Calculated properties

According to r2SCAN, CsKTlGaPb₂ (Pmm2) (1 + 1 superlattice) has a mass per unit volume of 6.293 g cm⁻³, a mean NN distance of 3.277 angstrom, a cell length a of 4.932 angstrom, a unit cell dimension b of 4.984 angstrom, a c-axis length of 9.238 angstrom and an average nearest-neighbor distance around Ga (CN = 4) of 3.077 angstrom. According to HSE06, Ba₄PbP (P4/mmm) has a compression modulus of 25 GPa. According to LDA, K2AlInSb2 (Cm) (1 + 1 superlattice) has a calculated band gap of 0.2 eV. According to PBEsol, CsAuHgTe₂ (Cmme) has a formation energy of -0.4 eV per atom.